Simulation summary

At the GGA-PBE level, the C2Cs2Pt (11-20) surface [P-3m1, no. 164] (t_film = 11.5 Å) shows a conduction band minimum below the vacuum level of 1.18 eV.
At the GGA-PBE level, a neutral C interstitial in Be12Pt [I4/mmm] (52-atom cell, Pt-rich) shows a defect formation energy of 3.13 eV.